Q: What does r²SCAN give for Zr3NbN [Pm-3m]?
A: The mass of Mg taken up in step 1 relative to initial sample mass is 6.4 %.

Task: estimate the r²SCAN result for Nb3MoB8 [No. 191].
Answer: mass of Mg taken up in step 1 relative to initial sample mass 3.2 %

Q: What does r2SCAN+rVV10 give for Ba4N2Br [R-3m]?
A: The mass of Mg taken up in step 1 relative to initial sample mass is 5.5 %.

Task: estimate the r²SCAN result for Ho2Pt3Al9 [No. 63].
Answer: mass of Mg taken up in step 1 relative to initial sample mass 1.8 %